{"compound": "R-3m PdCoO2(01-12) on R-3m CuAlO2(01-12)", "method": "r²SCAN+rVV10", "remark": "this method failed a lab check: work of separation", "work of interfacial separation [J/m²]": 2.95}